DFT results

Compound & Symmetry & Functional & Remark & ΔE$_{mix}$ vs. C2/m HfW$_3$O$_8$ and C2/m HfTa$_3$O$_8$ [meV atom⁻¹] \\
\hline
HfTa$_2$WO$_8$ & P$\bar{1}$ & LAK & doubtful: it includes the strain energy of another functional's geometry & 11.56 \\